Crystal; System; Method; Remark; E_a,fwd [eV]; E_TS − E_FS [eV]; Energy change of the reaction (products minus reactants) [eV]
SiO₂ layer on Si(001) (model no. 2); Si dangling bond (backed by three Si, a centre of the Pb family) near the interface, 1.1 Å into the Si from interface 1, total charge -1, reaction: Si-H → H in one of that atom's back bonds; r²SCAN; "one path at one site in one model; a carrier stays in the bands, so the reacting atoms have another charge; the same calculation in HSE06 missed its lab check"; 1.62; 0.19; 1.43